Computed values

When a C atom occupying an O lattice site complexed with a Hf atom occupying an Al lattice site in alpha-Al2O3 (charge state 0, C1 symmetry) is calculated with HSE06 at r2SCAN's lattice, the mean C–Al distance (defect C to 2 Al neighbours) is 1.916 Å.